First-principles data

[LDA] BiSb₃Se₆, neutral V_{Se} (site 1 of 6) in a sheet, 20-atom cell: electron affinity χ = 4.7 eV
[r2SCAN] ZrO2 in Pca21, (100) surface, 10.6 Å film (remark: doubtful: the cells may differ in a second way, such as a distortion that only some of them made, so their differences needn't come from the stated change): electron affinity χ = 3.2 eV; vs experimental value: ZrO2 (phase not stated): electron affinity = 2.5 eV
[r²SCAN+D3(BJ)] WMoS₂Se₂ in Pm, 2D sheet, 2 layers: electron affinity χ = 4.0 eV
[RPBE] Li₂FCl in P3m1, (112̄0)-oriented surface, 14.2 Å film: electron affinity χ = 1.7 eV
[PBEsol] lead sulfite in Pnma, (001)-oriented surface, 10.2 Å film: electron affinity χ = 2.6 eV
[optB86b-vdW] epsilon-gallium telluride, 2D sheet, 2 layers: electron affinity χ = 4.0 eV
[HSE06@PBE] HfSnO₄ in Cmmm, (100)-oriented surface, 13.7 Å film: electron affinity χ = 5.8 eV
[rSCAN] ZnSnI₅Br, 2D sheet (remark: doubtful): electron affinity χ = 5.2 eV
[r2SCAN] MgCdZn₂S₄ in Cm, (010)-oriented surface, 7.8 Å film: electron affinity χ = 3.5 eV
[PBE+D3(BJ)] In₂SeS in Cm, 2D sheet, 1 layer: electron affinity χ = 4.4 eV
[PBE] rocksalt rubidium fluoride in Fm3̄m, (001)-oriented surface, 11.5 Å film: electron affinity χ = 0.8 eV
[PBE+U] zinc metatitanate in Pna2₁, (010)-oriented surface, 7.6 Å film: electron affinity χ = 3.8 eV
[LDA] InGaTe2, sheet (remark: doubtful): electron affinity χ = 4.4 eV
[LDA] InAlN₂ in R3m, (112̄0)-oriented surface, 8.3 Å film: electron affinity χ = 4.5 eV
[HSE06+D3(BJ)] cadmium chloride in R3̄m, 2D sheet, 3 layers: electron affinity χ = 3.8 eV
[r2SCAN] lithium arsenide in Pm3̄m, (111)-oriented surface, 4.5 Å film: electron affinity χ = 4.0 eV
[r2SCAN] NaSnN in P63mc, (11-20) surface, 5.0 Å film: electron affinity χ = 2.1 eV
[HSEsol] Mo₃InTe₃ in P6₃/m, (0001)-oriented surface, 9.2 Å film: electron affinity χ = 4.4 eV
[LDA] coccinite (mercuric iodide), 2D sheet, 1 layer: electron affinity χ = 4.5 eV
[PBE0@PBE] MgZnO₂ in R3̄m, (112̄0)-oriented surface, 6.1 Å film: electron affinity χ = 3.3 eV
[PBE] rutile titanium dioxide, (100)-oriented surface, 6.9 Å film: electron affinity χ = 5.6 eV; vs experimental value: TiO2 (rutile, P42/mnm): electron affinity = 3.9 eV (approximate)
[PBE+D3(BJ)] cubic CsO₄Cl, (110)-oriented surface, 5.7 Å film (remark: doubtful: the cells may differ in a second way, such as a distortion that only some of them made, so their differences needn't come from the stated change): electron affinity χ = 1.4 eV
[PBE] orthorhombic ZnSiN2 in Pna21, (100) surface, 13.1 Å film: electron affinity χ = 3.3 eV
[TPSS] CsNiCl3-type cesium cadmium bromide, (101̄0)-oriented surface, 13.7 Å film: electron affinity χ = 2.6 eV
[HSE06] CuPt-ordered InAlP₂ in R3m, (112̄0)-oriented surface, 8.1 Å film: electron affinity χ = 3.8 eV
[PBEsol] cubic aluminum nitride in F4̄3m, (110)-oriented surface, 7.7 Å film: electron affinity χ = 3.2 eV; vs experimental value: AlN (P63mc): electron affinity = 1.9 eV
[HSE06@PBE] hexagonal Na3Sb in P63/mmc, (0001) surface, 9.5 Å film: electron affinity χ = 2.0 eV; vs experimental value: Na3Sb (P63/mmc): electron affinity = 2.1 eV
[r2SCAN] HfSSe, 2D sheet: electron affinity χ = 5.0 eV
[PW91] In5AlN6 in P31m, (10-10) surface, 15.6 Å film: electron affinity χ = 4.8 eV
[rSCAN] CuTeBr in Fddd, 2D sheet, 1 layer: electron affinity χ = 4.4 eV
[HSE06@PBE] 4H-SnS2 in P63mc, sheet, 3 layers: electron affinity χ = 5.1 eV; vs experimental value: SnS2 (P-3m1): electron affinity = 4.16 eV (single crystal, 300 K, slight surface contamination, possible band bending, XPS and IPES)
[r2SCAN] CaAgAs in P63/mmc, (11-20) surface, 11.1 Å film: electron affinity χ = 3.9 eV